W interstitial in a-Ti37Al27C36, seeded in the largest open-volume sites and relaxed, site-averaged by RPBE on r2SCAN geometries (remark: not checked against measurements; a learned potential made the glass) → solution energy referenced to bulk W 0.82 eV
4H-SiC, interstitial C (C_i), 4H polytype, charge -1, Cs symmetry, local vibrational mode: the 4th highest of 4, in a phonon gap by DFT (r2SCAN) → proportion of the vibrational mode's kinetic energy localised on the carbon of the defect 0.25, fraction of the mode's kinetic energy on a Si atom 1.78 Å from the defect's C atom 0.12, fraction of the mode's kinetic energy on a Si atom 1.77 Å from the defect's C atom 0.10, modal KE fraction (nearby Si, higher value of 2) 0.09, fraction of the mode's kinetic energy on one C atom 1.43 Å from the defect C atom 0.09, squared amplitude of the normalized mass-weighted eigenvector on a nearby Si atom (smaller value of 2 such atoms) 0.07
gas-phase dissociative ionization e⁻ + Si(nPr)F2 → Si(nPr)F⁺ + F + 2 e⁻ by CCSD(T)//ωB97X-D3(BJ) (remark: not checked against measurements) → reaction threshold energy from thermochemistry at 0 K 13.57 eV
the gas-phase protolysis InCl3 + N2H4 → In(NH2NH)Cl2 + HCl by ωB97X-D3(BJ) → length of the first reactant's indium–chlorine bond undergoing reaction 2.28 angstrom, Mayer bond order (MBO) of the reactive In–Cl bond in the first reactant 1.06, q(In) (Hirshfeld, reactant 1) 0.67 e, H–N bond length (reacting bond, second reactant) 1.02 angstrom, Mayer bond index for the H-N bond that reacts in the second reactant 0.99
hydrogenated amorphous silicon nitride (SiN:H) with 20% H (modelled as Si44N62H26), reaction Si-N + H2 → Si-H + H-N of one molecule with one Si-N bond, at one 1.71 Å bond picked as typical, with the attacked Si bonded to 4 N, and the leaving N to 3 Si at angles of 117° and 126° to the bond by r2SCAN on r2SCAN+rVV10 geometries (remark: the same calculation in r2SCAN+rVV10 missed its lab check on reaction energies; the glass is a bond-switching model; the attacked bond doesn't fully break) → ΔE_rxn (vs. free molecule + empty glass, negative = favourable) 2.11 eV
diamond cubic Si (space group Fd-3m), As on Si's site next to interstitial F, charge +1, spin 1/2, about Cs symmetry, nucleus: Si with 4 Si at 2.34 to 2.36 Å, 5.51 Å from the atom with the most spin, mean of 2 alike by r2SCAN on HSE06 geometries (remark: this charge is never the stable one; probably depends on the cell's size) → Voronoi atomic spin population ρ 0.013 electrons
TaSi2 (space group P6222), Mg migration by the vacancy mechanism, on Si's site, paired with a vacancy of Si, rich limits set by the pure elements or spontaneous vacancies, ignoring other compounds by DFT (r2SCAN) (remark: this method missed its lab check; diffusion in real samples may be far faster) → E_a for diffusion, equilibrium c_v, Ta-rich 2.25 eV, E_a for diffusion, equilibrium c_v, Si-rich 2.94 eV
F⁻-induced Si–O bond scission in the SiO2 model cluster SiF3-OSi(OSiH3)3 in water, with 3 extra explicit water molecules and 1 M etchant, via an associative route by ωB97M-V/SMD//B3LYP-D4 (remark: this method missed its lab check; the change with temperature is unreliable) → activation free energy at 80 °C (largest rise from the reactants or any earlier minimum) 41.3 kJ/mol, log10 of the Eyring rate constant per bond (s⁻¹) at 80 °C and 1 M etchant 6.8
missing oxygen atom in amorphous Ga-Zn oxide with an Ga-to-Zn atomic ratio of 1:1, 162-atom model no. 1, E_F = E_CBM, chemical potential from ½O2 by hybrid DFT (HSE06) (remark: a learned potential made the glass; not checked against measurements) → E_form (q = +2, most stable site) 2.98 eV, E_form (q = 0, most stable site) 2.92 eV
gas-phase ion-pair formation e⁻ + ZnMe(OCH2CF3) → Zn(OCH2CF3)⁻ + CH3⁺ + e⁻ by ωB97M-V//ωB97X-D3(BJ) (remark: not checked against measurements) → reaction threshold energy from thermochemistry at 0 K 10.91 eV
polar orthorhombic (Pca21) HfO2 with Ti on 6.25% of the cation sites, film orientation (111), biaxial strain +2%, one Hf30Ti2O64 SQS, switching path: uniform, polar ↔ spacer layer swap by DFT (PBEsol) (remark: not checked against measurements) → polarization reversal barrier 44.1 meV per formula unit, reaction energy of polarization switching, E_final − E_initial, without dopant rearrangement 0.0 meV per formula unit, spontaneous polarisation along c, taken as half the switched charge 46.3 μC/cm²
Hf0.5Zr0.5O2:Y,Ti (P21/c monoclinic), Y on 6.25% and Ti on 3.12% of cation sites, compensating vacancies on 1.56% of O sites, zero stress, one Zr15Hf14Y2TiO63 special quasirandom structure (SQS) by r2SCAN+rVV10 → mean atomic charge of Y from Bader analysis 2.24 e, mean atomic charge of Hf from Bader analysis 2.72 e, mean atomic charge of Zr from Bader analysis 2.68 e, mean atomic charge of Ti from Bader analysis 2.31 e, mean atomic charge of O from Bader analysis -1.35 e
alpha-quartz SiO2, oxygen divacancy (Va_O–Va_O), charge -1, spin 1/2, about C2 symmetry, nucleus: O with 2 Si at 1.59 to 1.66 Å, 3.27 Å from the atom with the most spin, mean of 2 alike by r2SCAN on HSE06 geometries → quadrupolar coupling constant χ of oxygen-17 -5.30 MHz, Voronoi atomic spin population ρ 0.008 electrons
wurtzite ZnO, vacancy–Cu defect pair (Va_Zn–Cu_Zn), global-minimum configuration found for each charge state by hybrid DFT (HSE06) (remark: not checked against measurements) → relaxation volume in charge state -2 with the Fermi level at the valence band maximum 1.8 Å^3, Ω_rel for q = -2 with E_F at the conduction-band minimum -3.4 Å^3, change in formation energy per unit tensile biaxial strain in the (001) plane for charge state -2 with the Fermi level at the valence band maximum -16 meV/%, dE_f/dε for uniaxial stress ∥ [100] (ε > 0 in tension, q = -2, E_F = E_VBM, min. over orientations) -12 meV/%, formation energy change per unit tensile strain under [100] uniaxial stress, highest value over orientations, q = -2, E_F at the valence band maximum -1 meV/%
decomposition of surface-bound MoBr4 to surface-bound MoBr3 and bromine adatom on Mo(110) by r2SCAN+rVV10//rev-vdW-DF2 (remark: the same calculation in rev-vdW-DF2 missed its lab check; the path may rise further; it probably has a faster way to split; only an estimate, as no saddle converged; a reactant or product has no intact minimum; further bonds break past the saddle) → forward activation barrier from the adsorbed reactant 0.00 eV, E_a,app (from the gas-phase reactant) -6.63 eV
Er-doped tetragonal (P42/nmc) HfO2 with Er on 12.5% of cation sites and compensating vacancies on 3.12% of O sites, zero stress, one Hf28Er4O62 special quasirandom structure (SQS) by HSE06 on r2SCAN+rVV10 geometries (remark: not checked against measurements; the tetragonal cell is distorted, and is tetragonal only on average; 4f levels left out) → theoretical electronic band gap (counting any defect levels) 6.01 eV
gaseous Ta(NMe2)4⁻, singlet, anion of: tetrakis(dimethylamido)tantalum by ωB97X-D3(BJ) (remark: the ion is at best metastable) → centre-to-ligand Ta–N distance 2.076 angstrom, smallest N–Ta–N bond angle 90 degrees, largest ∠N–Ta–N 180 degrees
c-BN, O–C defect pair (O_N–C_N), global-minimum configuration found for each charge state by DFT (r2SCAN) (remark: not checked against measurements) → lowest principal value of the elastic dipole tensor for q = +1, E_F = E_VBM (positive = expansive) 1.9 eV, middle principal elastic dipole moment at charge +1, Fermi level at VBM (sign convention: positive expands the crystal) 7.3 eV, maximum eigenvalue of the elastic dipole tensor P_ij for q = +1 and E_F = E_VBM (positive = expansive) 8.9 eV
vapor-phase ligand metathesis of MoOCl4 with AlI3 giving MoOCl3I and AlClI2 by PW6B95-D3(BJ)//ωB97X-D3(BJ) (remark: not checked against measurements) → heat of reaction ΔH at 298 K -13.0 kJ/mol
gaseous SnF3(OH)⁺, doublet, cation of: trifluoro(hydroxo)tin by ωB97X-D3(BJ) → zero point energy (ZPE) 0.470 eV, minimum harmonic frequency ω_min 87 cm^-1, maximum harmonic vibrational wavenumber 3565 cm^-1
In-Ga-Zn oxide (amorphous, 2:1:1 metal atomic ratio), O atom (neighbours Ga at 1.88 Å (which has 4 O), Zn at 1.96 Å (4 O), In at 2.09 Å (4 O)), quenched structure 5, no defects by LAK ΔSCF on r2SCAN geometries (remark: not checked against measurements; a learned potential made the glass) → ΔBE(O 1s) relative to the O mean in the defect-free film 0.34 eV
slab model of the tetragonal Hf0.5Zr0.5O2 (101) surface (P42/nmc, free-standing, 3 cation layers), indexed on a 3.6 × 3.6 × 5.2 Å cell, Hf and Zr in alternate planes, in-plane lattice relaxed, with areas as cut, bare by r2SCAN on r2SCAN+rVV10 geometries (remark: not checked against measurements) → relative energy of the parent bulk polymorph, referenced to bulk monoclinic P21/c 114.1 meV per cation
cubic Ta (space group Im-3m), H at a vacancy trap site, H coordinated by 5 Ta by RPBE on rescaled r2SCAN geometries → vacancy trapping energy of interstitial hydrogen neglecting zero-point energy (positive when trapping is favorable) 0.28 eV, vacancy trap binding energy for the hydrogen interstitial (attraction positive, r2SCAN ZPVE included) 0.37 eV
cubic RuAl (space group Pm-3m), P in an interstitial position (P_i), lowest-energy site, P coordinated by 2 Al and 4 Ru by DFT (r2SCAN) → P Bader charge -0.80 e, volume of the P atom's Bader basin 13.3 Å^3